Simulation summary

* GaLi2Ta [No. 216]: r²SCAN formation energy 0.2 eV/atom
* AlAuHf [No. 216]: an optimally tuned hybrid (PBE-based) tuned share of exact exchange at short range 9.9 %, spread of the Wannier function that it's tuned on 7.73 Å²
* Mo3N4 [Pm-3m]: PBEsol volume 10 Å³/atom
* PaSeSi [No. 62]: r²SCAN volume 22 Å³/atom
* As2Bi14Mg3Ni5O48 [No. 65]: r2SCAN+U volume 12 Å³/atom
* LiAgZn4Al2O8 [P21/c], (10-1) surface: r²SCAN surface energy 0.9 J/m2
* MgO12Zr6 [No. 148]: r²SCAN elongation of the equilibrium shape 1.03, flatness of the equilibrium shape 1, mean surface energy of the equilibrium shape 1.12 J/m², formation energy of a 5 nm particle -3.399 eV per atom
* MgZnAs2 [Pca21]: HSE06 calculated band gap 1.1 eV
* BaCaPt4U2 [No. 13]: r²SCAN shear modulus 26 GPa, Young's modulus 69 GPa
* AgNaSnTe2 (001) surface [No. 129]: r2SCAN+rVV10 surface energy 0.3 J/m2
* Th2ZrO6 [C2/c], (11-2) surface: r²SCAN ionization potential 6.2 eV
* Hf3Cd2N2 [R-3m]: r²SCAN formation energy -1.1 eV/atom
* CaThSi2 [C2/c], (11-1) surface: r²SCAN work function 3.1 eV
* AtCuMn14S14 [No. 82]: r2SCAN+U bulk modulus 58 GPa
* In4PdRh3 (110) surface [No. 229]: r2SCAN+rVV10 surface energy 1.3 J/m2
* CdHg8PbRb4S16Tl2 [No. 22]: r2SCAN+rVV10 density 5.88 g/cm³, energy above competing phases 41 meV/atom, cohesive energy 2.64 eV/atom